Calculated properties

Compound; Symmetry; System; Theory; Remark; Result
antifluorite K₂Se; -; neutral interstitial copper, 24-atom host supercell, Se-rich regime; DFT (PBEsol); doubtful: it includes the strain energy of another functional's geometry; formation energy 3.28 eV
TaNbAl6; Cmmm; W substituting for Nb, under -0.75% of biaxial strain in the (010) plane ({001} on the underlying tetragonal axes), 1 in 4; r2SCAN meta-GGA; -; substitution energy 1.22 eV